Computed values

In experiments on MnO2 (β, P42/mnm), the work function is 5.38 eV (pyrolytic, n-type, high vacuum after heat treatment). When the (100) surface of β-MnO2 (space group P42/mnm) (8.9 Å film) is calculated with DFT (PBEsol) (remark: not the ground state), the work function φ is 6.89 eV.